First-principles data

r²SCAN+rVV10 predicts that a surface N atom (bonded to H and Si, and to Hf of the adsorbate; accepting an H bond from N; 0.1 Å above the adsorbate-free surface's top heavy atom) beside the adsorbed product of the step N-Hf(NEtMe)3* + N2H4 → N-Hf(NEtMe)2(NHNH2)* + HNEtMe (earlier: Hf(NEtMe)4 binds at N-H and loses NEtMe as HNEtMe) on NH2/NH-terminated β-Si3N4(0001) with 6.0 NH2 nm⁻² and 6.0 NH nm⁻² (θ = 0.67 nm⁻²) (remark: the product may have lower forms) has a bond length d(N-H) of 1.01 Å, a bond length d(N-Si) of 1.70 Å, a N–Hf bond length to the adsorbate of 2.11 Å and an acceptor···H separation in the H bond accepted from N–H of 2.26 Å. r²SCAN+rVV10 predicts that an N atom (in C3H9AlNO; bonded to 2 H and Al; accepting an H bond from O) of the adsorbed product of the step O-AlMe(OiPr)* + NH3 → O-Al(NH2)(OiPr)* + CH4 (earlier: AlMe2(OiPr) monomer binds at O-H and loses Me as CH4) on α-cristobalite SiO2 (101) with silanol number α_OH = 4.9 nm⁻² (single silanols) (θ = 0.61 nm⁻²) (remark: the product may have lower forms) has a bond length d(N-H) of 1.01 Å, a bond length d(N-Al) of 1.83 Å, an acceptor···H separation in the H bond accepted from O–H of 2.01 Å and a Δz above the uppermost heavy atom of the adsorbate-free surface of 1.5 Å.